First-principles data

With r2SCAN, we obtain for orthorhombic AgLaSe3Sr (space group #63) a static permittivity of 15.8.

With PBEsol, we obtain for tetragonal AsO4V (space group #141) a volume of 11.9 Å³/atom.